rev-vdW-DF2 run on (101) surface of α-cristobalite SiO₂ with 4.9 Q³ silanols/nm², band of the O-H stretch of hydrogen-bonded OH bonded to Si (the highest in wavenumber of 3 such; one mode per cell) at the reacting site after the step O-H* + Si(nPr)(OMe)3 → O-Si(OMe)3* + C3H8, in-plane cell area of 1.6 nm² (remark: such values missed their lab check in r2SCAN+rVV10; the product may have lower forms) finished: harm. freq. = 3455 cm⁻¹
HSE06 (relaxed in HSE06) + transition-state theory with r2SCAN prefactors run on interstitial H in amorphous In-Ga-Zn-O with an In:Ga:Zn atomic ratio of 1:3:6, 154-atom supercell, sample 1 (remark: a learned potential made the glass; the activation energy is too high, to judge by measurements) finished: log10 of the defect diffusivity in cm²/s, charge +1, 100 °C = -16.5, log10 of the defect diffusivity in cm²/s, charge +1, 200 °C = -13.3, log10 of the defect diffusivity in cm²/s, charge +1, 300 °C = -11.3, log10 of the defect diffusivity in cm²/s, charge +1, 400 °C = -9.8
PBEsol on HSE06 geometries run on monoclinic hafnia, (C_O–Zr_Hf) defect complex, charge +3, spin 1/2, on the O site with 3 Hf at a mean 2.08 Å, about C1 symmetry, nucleus: Hf with 6 O at 2.06 to 2.19 Å and 1 C at 2.31 Å, 2.31 Å from the atom with the most spin finished: Voronoi atomic spin population ρ = 0.092 electrons
r2SCAN+rVV10//rev-vdW-DF2 run on reaction Ir(cod)(Cp)* + O* → Ir(cod)* + cyclo[CH(O)CHCHCHCH]* on Ir(100), cod: 1,5-cyclooctadiene (remark: the same calculation in rev-vdW-DF2 missed its lab check; the path may rise further; the barrier may be too low, as DFT didn't follow the whole path; only an estimate, as no saddle converged) finished: reaction barrier referenced to the separately adsorbed reactants = 0.14 eV
r2SCAN meta-GGA run on a-InGaO (In:Ga = 1:1), O atom (bonded to 1 In and 2 Ga; 3.03 Å from the defect) at an O vacancy (charge +2; the missing O was bonded to 1 In and 2 Ga; nearest metals In at 2.2 Å, Ga at 2.4 Å, Ga at 2.8 Å, In at 2.9 Å and In at 3.4 Å) (remark: such values missed their lab check; a learned potential made the glass; includes a lasting rearrangement of the glass) finished: NQCC C_Q for ¹⁷O = 4.39 MHz, quadrupolar asymmetry parameter ηQ = 0.39
PBEsol on r2SCAN+rVV10 geometries run on SrTiO₃ (perovskite, 8 f.u. cell, 4 Ca in place of Sr), one special quasirandom structure, (111) film biaxially strained by -2%, space group P1, pseudocubic a ≤ b ≤ c (remark: not checked against measurements) finished: avg. Ti Born effective charge (BEC, aa component) = 7.03 e, bb component of the Born effective charge tensor averaged over Ti sites = 7.10 e, Born effective charge along c averaged over all Ti ions = 7.22 e, avg. O Born effective charge (BEC, aa component) = -3.17 e, bb component of the Born effective charge tensor averaged over O sites = -3.20 e, Born effective charge along c averaged over all O ions = -3.26 e
r2SCAN meta-GGA run on glassy Ga₂O₃, Ga atom (with a share of the trapped electrons; neighbours O at 1.91, 1.93 and 1.95 Å; nearest metal Ga at 2.45 Å; 1.14 Å from the defect) at an O vacancy with one H 2.5 Å away (charge -1; as H on metal; the missing O was bonded to 3 Ga; the metals nearest to the vacant site are Ga at 1.1 Å, Ga at 1.6 Å, Ga at 2.5 Å, Ga at 3.1 Å and Ga at 3.4 Å) (remark: not checked against measurements; a learned potential made the glass; metals trap two of the electrons; without the cell's charged background, about 0.2 eV higher per unit of positive charge; with the core hole its sign may differ) finished: initial-state chemical shift of the Ga 1s binding energy from its mean in the defect-free film = 0.29 eV, Ga 1s binding energy shift without final-state effects, relative to the same atom in the absence of the defect = 0.32 eV
PBEsol on r2SCAN geometries run on NbSi2 (P6222), interstitial Pd (remark: not checked against measurements) finished: E_sol(Pd) vs. bulk Pd = 2.66 eV
r2SCAN+rVV10 with PBEsol's Born charges and ε∞ run on SrHfO₃ (perovskite, 8 f.u. cell, 1 C in place of Hf), relaxed to zero stress, space group P1, pseudocubic a ≤ b ≤ c, monodomain at 0 K, strain clamped (remark: this method missed its lab check) finished: lowest principal static dielectric constant = 21.1, intermediate principal static dielectric constant = 21.6, static dielectric constant κ along the highest-permittivity principal axis = 26.7
optB86b-vdW on r2SCAN geometries run on cubic rhodium aluminide (#221), vacancy-mediated migration of Pd, substituting for Al, as a complex with a vacant Al site (remark: not checked against measurements; an upper bound; activation energies built on it missed their lab check) finished: activation energy for migration in three dimensions = 2.86 eV, highest saddle-point energy for solute jumps, relative to the most stable solute–vacancy pair = 1.63 eV
PBE0-D3(BJ) on r2SCAN+rVV10 geometries run on ZnSnO₃ with an amorphous structure, reaction Zn-O + H2 → Zn-H + H-O of one molecule with one Zn-O bond, at one typical 2.06 Å bond of the attacked ZnO5 unit, leaving-group O attached to 2 Sn and 2 Zn, its other bonds at 104°, 109° and 110° to this one (remark: a learned potential made the glass; reducing the cations instead may be far more favourable; the attacked bond doesn't fully break; a higher saddle may lie on the way) finished: calculated Eg (Γ point, TS) = 2.53 eV
r2SCAN+rVV10 run on Cl-passivated Si₀.₅Ge₀.₅(100)-2×1 surface with one Cl atom per dimer atom, band of the Si-Cl stretch of Cl bonded to Si (4 modes per cell), in-plane cell area of 1.2 nm² (remark: one random arrangement of the alloy) finished: harmonic wave number of the lowest-energy mode in the band = 559 cm⁻¹, ω_harm (highest mode of the band) = 575 cm⁻¹, band position in the harmonic approximation with the electric vector perpendicular to the surface = 575 cm⁻¹, ν̃_harm for in-plane polarised light = 560 cm⁻¹
HSE06 hybrid DFT run on silicon, (Al_Si–Al_Si) defect complex, spin magnetic moments of 0 and 1 μB in charge states 0 and -1, respectively finished: ΔQ in the one-dimensional configuration coordinate diagram (0/-1) = 1.63 amu^½ Å, maximum atomic displacement between charge states 0 and -1 = 0.18 Å
r2SCAN on r2SCAN+rVV10 geometries run on p(2×1)-O/Mo(110) (0.5 ML, threefold hollow), Cl atom (bonded to Hf, and to 2 Mo of the surface) of intact adsorbed HfCp2Cl2, adsorbed at an areal density of 0.89/nm² finished: atoms-in-molecules (AIM) charge on Cl in the ground state = -0.65 e, Cl Bader charge (core-hole state, incl. hole charge) = -0.06 e, core-hole-induced increase in the adsorbate's Bader electron count (overestimates CT) = 0.46
HSE06 hybrid DFT run on gallium(III) nitride, (Be_Ga–P_N) defect complex, charge 0, spin 1/2, about Cs symmetry, nucleus: Be with 3 N at 1.73 to 1.74 Å and 1 P at 2.25 Å, part of the defect, 2.25 Å from the atom with the most spin finished: ⁹Be hyperfine eigenvalue with the smallest magnitude = 0.98 MHz, ⁹Be hyperfine eigenvalue with the intermediate magnitude = 5.52 MHz, largest-magnitude principal ⁹Be hyperfine value = 5.54 MHz
PBEsol on r2SCAN geometries run on cubic titanium monocarbide (#225), Taᵢ (remark: not checked against measurements; it pushes an atom of Ti off its site) finished: E_sol(Ta) vs. bulk Ta = 7.72 eV
HSE06 hybrid DFT run on substitutional S replacing the dangling-bond N of the Ga3 back-bonded site near a SiO₂–polar GaN interface, 1.1 Å inside GaN from interface 2, SiO₂/GaN on the (0001̄) N face (remark: one site in one model) finished: net magnetic moment (spin only) in charge state +1 = 1 μB, d(S–Ga), shortest bond of the S atom, q = +1 = 2.241 Å, IAO partial charge on S (charge state +1) = -0.01 e, peak single-atom spin from Hirshfeld population analysis, on O, in the +1 charge state = 0.59 μB
r2SCAN meta-GGA run on aluminum nitride, (Li_Al–S_N) defect complex, ground-state structure at each charge state q (remark: its two charges lie on unlike sites or axes; not checked against measurements) finished: (+1/0) charge transition level above the VBM = 0.36 eV, linear pressure coefficient of ε(+1/0) − E_VBM = -2 meV/GPa, pressure coefficient of the (+1/0) transition level relative to the conduction band, as depth below the CBM = 44 meV/GPa
DFT (PBEsol) run on Au (Fm-3m), P on Au's site (remark: it may have changed its form; this method missed its lab check) finished: ΔEf at -2% biaxial strain in the (111) plane, lowest-energy defect orientation = -64 meV
r2SCAN meta-GGA run on W2C (P-31m), Rh on W's site, rich limits set by the pure elements or spontaneous vacancies, ignoring other compounds (remark: not checked against measurements) finished: solution energy of Rh under W-rich conditions, relative to bulk Rh = 0.58 eV, solution energy of Rh under C-rich conditions, relative to bulk Rh = 0.54 eV
ωB97M-V/SMD//B3LYP-D4 run on hydrolytic cleavage of the B–N bond of the BN cluster B(NH₂)₂-NHB(NH₂)₂ in aqueous solution, aided by H₃PO₄, 3 additional explicit water molecules, 1 M etchant, associative mechanism (remark: this method missed its lab check) finished: electronic complexation energy (reactant complex minus separated reactants) = -79.5 kJ/mol, relative electronic energy of TS1 (B–O formation and H transfer, separated reactants set to zero) = -56.7 kJ/mol, electronic energy of the first intermediate (adduct) relative to the separated reactants = -99.0 kJ/mol, ΔE(TS2, H transfer) relative to separated reactants = -97.3 kJ/mol, electronic energy ΔE of intermediate 2 (adduct) referenced to the free reactants = -138.1 kJ/mol, electronic energy of the hydrogen-transfer transition state (TS3) referenced to the infinitely separated reactants = -120.8 kJ/mol
optB88-vdW//rev-vdW-DF2 run on reaction Zr(CH3O)(MeCp)2(CH3)* + H* → Zr(CH3O)(MeCp)2* + CH4* on Al-terminated D023-ZrAl3(110) (remark: this method puts whole depositions too far uphill) finished: reaction energy relative to isolated adsorbed species, without coadsorbate interactions = -0.81 eV
LAK with a full core hole on r2SCAN geometries run on a-GaZnO (Ga:Zn = 1:1), O atom (neighbours Zn at 1.84 Å (which has 4 O), Zn at 1.85 Å (4 O), Zn at 1.94 Å (4 O)), defect-free quenched configuration #1, spectral broadening 1 eV, measured ZnO peak used as the energy calibration standard (remark: not checked against measurements; a learned potential made the glass) finished: O K-edge XAS peak cross-section (1st of 3 peaks) = 0.87 Mb, X-ray absorption cross-section σ at the 2nd of 3 O K-edge peaks = 0.37 Mb, σ_abs at the 3rd of 3 O K-edge peaks = 0.40 Mb
HSE06 hybrid DFT run on BN (F-43m), O on N's site next to a vacancy of N, charge +1, spin 1/2, about Cs symmetry, nucleus: B with 3 N at 1.54 to 1.61 Å and 1 B at 1.93 Å, 1.93 Å from the atom with the most spin (remark: this charge is never the stable one; in a test radical the isotropic part was over 25% off the all-electron value) finished: isotropic hyperfine parameter a for ¹¹B = 91.4 MHz, axial part b of the boron-11 hyperfine tensor (where A∥ = a + 2b) = 15.0 MHz